Task: estimate the r2SCAN result for Li4Si2H (space group Cmmm).
Answer: average net Bader charge per Li atom 0.86 e, average net Bader charge per Si atom -1.25 e and average net Bader charge per H atom -0.93 e

Q: What does r2SCAN give for SrRuIrSi2 (space group I-4m2)?
A: The average net Bader charge per Sr atom is 1.40 e, the average net Bader charge per Ru atom is -0.86 e, the average net Bader charge per Ir atom is -1.71 e and the average net Bader charge per Si atom is 0.59 e.

Q: What does r2SCAN give for TiVCo (space group Cmcm)?
A: The average net Bader charge per Ti atom is 1.21 e, the average net Bader charge per V atom is 0.16 e and the average net Bader charge per Co atom is -1.37 e.

Q: What does r2SCAN give for La2YCoSn (space group P4/mmm)?
A: The average net Bader charge per La atom is 1.01 e, the average net Bader charge per Y atom is 1.54 e, the average net Bader charge per Co atom is -1.53 e and the average net Bader charge per Sn atom is -2.03 e.

Task: estimate the r2SCAN result for AgGaAl2 (space group P4/mmm).
Answer: average net Bader charge per Ag atom -0.80 e, average net Bader charge per Ga atom -0.42 e and average net Bader charge per Al atom 0.61 e

Q: What does r2SCAN+U give for ZnFe2F6 (space group P2_1/c)?
A: The average net Bader charge per Zn atom is 1.51 e, the average net Bader charge per Fe atom is 1.61 e and the average net Bader charge per F atom is -0.79 e.

Q: What does r2SCAN give for V3PtC (space group Imma)?
A: The average net Bader charge per V atom is 1.29 e, the average net Bader charge per Pt atom is -1.87 e and the average net Bader charge per C atom is -1.99 e.

Task: estimate the r2SCAN+rVV10 result for Cs6Dy21S34Cl (space group C2/m).
Answer: average net Bader charge per Cs atom 0.84 e, average net Bader charge per Dy atom 1.95 e, average net Bader charge per S atom -1.33 e and average net Bader charge per Cl atom -0.85 e

Task: estimate the r2SCAN+rVV10 result for Sr3Pb2SnSe6 (space group C2/m).
Answer: average net Bader charge per Sr atom 1.49 e, average net Bader charge per Pb atom 0.98 e, average net Bader charge per Sn atom 0.97 e and average net Bader charge per Se atom -1.23 e

Task: estimate the r2SCAN result for Y3Co4Si4 (space group I-43m).
Answer: average net Bader charge per Y atom 1.64 e, average net Bader charge per Co atom -0.73 e and average net Bader charge per Si atom -0.50 e

Task: estimate the r2SCAN+rVV10 result for Ba2HgO2At2 (space group C2/m).
Answer: average net Bader charge per Ba atom 1.52 e, average net Bader charge per Hg atom 0.76 e, average net Bader charge per O atom -1.21 e and average net Bader charge per At atom -0.69 e

Q: What does r2SCAN give for Ba2CaWO6 (barium calcium tungstate) (space group Fm-3m)?
A: The average net Bader charge per Ba atom is 1.61 e, the average net Bader charge per Ca atom is 1.57 e, the average net Bader charge per W atom is 3.14 e and the average net Bader charge per O atom is -1.32 e.

Task: estimate the r2SCAN result for Ni2CrSe4 (space group Imma).
Answer: average net Bader charge per Ni atom 0.53 e, average net Bader charge per Cr atom 1.22 e and average net Bader charge per Se atom -0.57 e

Task: estimate the r2SCAN+rVV10 result for Ga2HfCl6 (space group P-31m).
Answer: average net Bader charge per Ga atom 0.78 e, average net Bader charge per Hf atom 2.46 e and average net Bader charge per Cl atom -0.67 e

Task: estimate the r2SCAN result for Ba2AgAuZn (space group P2_1/m).
Answer: average net Bader charge per Ba atom 1.15 e, average net Bader charge per Ag atom -1.06 e, average net Bader charge per Au atom -1.06 e and average net Bader charge per Zn atom -0.17 e

Task: estimate the r2SCAN result for CsCl-type lead sulphide.
Answer: average net Bader charge per Pb atom 1.05 e and average net Bader charge per S atom -1.05 e